r²SCAN predicts that neodymium-doped HfO2 in the polar Pca2_1 phase, Nd on 6.25% of cation sites with compensating V_O on 1.56% of O sites ((001) layer under equibiaxial strain of -2%, one Hf30Nd2O63 special quasi-random cell, domain-wall-free polarization reversal through the tetragonal phase) (remark: not checked against measurements; the tetragonal structure is distorted) has a polarisation switching barrier of 71.8 meV per formula unit, an energy offset of the reversed-polarization state from the starting state, without dopant migration of 39.9 meV per formula unit and a P_sp (half the switching charge along c) of 52.3 μC cm⁻².

PBEsol predicts that cation-codoped polar orthorhombic Hf0.5Zr0.5O2 containing Sr (3.12% of cation sites) and W (3.12% of cation sites) (zero stress, single Hf15Zr15SrWO64 SQS, homogeneous polarization switching via the tetragonal phase) (remark: not checked against measurements; probably an upper bound) has a polarisation switching barrier of 42.6 meV per formula unit.

PBEsol gives wurtzite AlN co-doped with Zn (8.33% of cation sites) and Ti (8.33% of cation sites) ((0001) film, ε_xx = ε_yy = -2%, single SQS cell (Al40Zn4Ti4N48), lowest unconstrained switching pathway found, 48 f.u. switched) (remark: not checked against measurements) a polarisation switching barrier of 88.5 meV per formula unit.

HSE06 on r2SCAN+rVV10 geometries gives wurtzite BeO doped with 4.17% Zn on the cation sites (stress-free, one Be46Zn2O48 SQS, most favourable unconstrained ferroelectric reversal path identified in a cell of 48 f.u.) (remark: not checked against measurements) a polarisation switching barrier of 51.3 meV per formula unit.

HSE06 on r2SCAN+rVV10 geometries predicts that polar orthorhombic (Pca21) HfO2 with Y on 12.5% of the cation sites and compensating vacancies on 3.12% of the O sites, with the dopants filling adjacent cation planes in turn, normal to the polar phase's c axis (stress-free, Hf28Y4O62 cell, uniform polarization reversal through the tetragonal structure) (remark: not checked against measurements; a more distorted form of the stress-free polar phase is lower) has a polarisation switching barrier of 32.1 meV per formula unit.

r2SCAN+rVV10 predicts that scandium-doped HfO2 in the polar Pca2_1 phase, Sc on 6.25% of cation sites with compensating V_O on 1.56% of O sites (-3% biaxially strained (111) film, disorder represented by a single Hf30Sc2O63 SQS, concerted polarization flip, polar and spacer layers exchanging roles) (remark: not checked against measurements) has a polarisation switching barrier of 53.9 meV per formula unit, an energy offset of the reversed-polarization state from the starting state, without dopant migration of 17.3 meV per formula unit, a P_sp (half the switching charge along c) of 56.5 μC cm⁻² and a P_s along the film normal of 34.0 μC cm⁻².

PBEsol gives wurtzite AlN co-doped with Zn (16.7% of cation sites) and Hf (16.7% of cation sites) ((0001) film, ε_xx = ε_yy = 0%, single SQS cell (Al32Zn8Hf8N48), lowest unconstrained switching pathway found, 48 f.u. switched) (remark: not checked against measurements) a polarisation switching barrier of 72.2 meV per formula unit.

LDA gives wurtzite Al0.75Sc0.25N co-doped with Ca (8.33% of cation sites) and Ti (8.33% of cation sites) (zero stress, single Al28Sc12Ti4Ca4N48 SQS, homogeneous polarization switching via the nonpolar h-BN-like phase) (remark: not checked against measurements) a polarisation switching barrier of 47.6 meV per formula unit, an energy offset of the reversed-polarization state from the starting state, without dopant migration of 17.8 meV per formula unit and a P_sp (half the switching charge along c) of 103.7 μC cm⁻².